First-principles data

At the r2SCAN meta-GGA level, a molybdenum-on-manganese substitution in tetragonal Ge2MnZr (P4/nmm) (substitution level 1/8) (remark: doubtful: the reference from which the result counts may be unsound) shows a change in average atomic volume of 3.014 %. At the rVV10 level, Bi substituting for Ta (site 1 of 2) in Ta2CrSe4Te2 (P3m1) (1 in 8) (remark: doubtful) shows a change in average atomic volume of 5.358 %. At the r2SCAN meta-GGA level, an antimony-on-sulfur substitution (5-fold site) in orthorhombic CaCuS3Sc (Cmcm) (substitution level 1/18) (remark: doubtful) shows a change in average atomic volume of 2.127 %. According to r2SCAN meta-GGA, a substitutional rhodium atom in trigonal germanium (P-3m1) (substitution level 1/36) (remark: doubtful: the cell may not be fully relaxed) has a change in average atomic volume of 0.159 %. According to r2SCAN meta-GGA, a bismuth-on-selenium substitution (site 2 of 3) in triclinic Ba2SSe3 (P1) (substitution level 1/18) (remark: doubtful: the cells may differ in a second way, such as a distortion that only some of them made, so their differences needn't come from the stated change) has a change in average atomic volume of 0.765 %. According to r2SCAN meta-GGA, a gallium-on-zinc substitution (site 2 of 3) in orthorhombic AlAu3Sr2Zn4 (C222) (substitution level 1/12) has a change in average atomic volume of 0.145 %. At the r2SCAN meta-GGA level, a cobalt-on-ruthenium substitution in tetragonal Mg2Pt9Ru (P4/mmm) (substitution level 1/4) (remark: doubtful: the cells may be in different spin or electronic states, so their differences needn't come from the stated change) shows a change in average atomic volume of 0.101 %. At the r2SCAN meta-GGA level, a silver-on-manganese substitution in tetragonal GaGeMn (P4/nmm) (substitution level 1/8) (remark: doubtful) shows a change in average atomic volume of 2.688 %. At the r2SCAN meta-GGA level, a selenium-on-oxygen substitution (site 3 of 4) in triclinic Bi5Fe2O12 (P-1) (substitution level 1/24) (remark: not the ground state; doubtful: the cells may differ in a second way, such as a distortion that only some of them made, so their differences needn't come from the stated change) shows a change in average atomic volume of 6.756 %. At the r2SCAN meta-GGA level, P substituting for Mg in MgCu2O3 (Pmmn) (25% P) (remark: doubtful) shows a change in average atomic volume of -1.829 %. At the r2SCAN meta-GGA level, Au substituting for Pt in TiCo2Pt (P4/mmm) (25% Au) (remark: doubtful: the cells may be in different spin or electronic states, so their differences needn't come from the stated change) shows a change in average atomic volume of 4.269 %. At the r2SCAN meta-GGA level, Sb substituting for Cu in SrCu3O4 (Pm-3n) (1 in 12) shows a change in average atomic volume of 3.516 %.